SrIr2SiGe (I4mm) by TM → density of states N(E) averaged over approximately E_F ± 0.2 eV 0.280 states/eV per atom
Sn4Si3 (R3m) by DFT-PBEsol → calculated VBM–CBM gap 0.00 eV
Na2CaBe2F8 (R-3m) by DFT-r2SCAN → heat of formation -3.55 eV per atom
Mg2Ni2Si3 (C2/m), under an applied pressure of 4 GPa by DFT-r2SCAN → density of states N(E) averaged over approximately E_F ± 0.2 eV 0.272 states/eV per atom
NbNi8 (I4/mmm), +1.5% biaxial strain in the (100) plane by SevenNet-l3i5 (machine-learned potential) → volume per atom 11.7 Å³ per atom
Rh4CoSi2 (R-3m) by MACE-MPA-0 (machine-learned potential) (remark: without LO-TO splitting) → highest-frequency Γ mode without LO–TO splitting 308 cm-1
FeRh2In (Fm-3m) by DFT-r2SCAN → net magnetization 1.12 μB per atom
Fe7Pd9 (I4/mmm), under biaxial strain of -0.5% in the (110) plane by DFT-PBEsol (remark: not the ground state) → volume per atom 13.4 Å³ per atom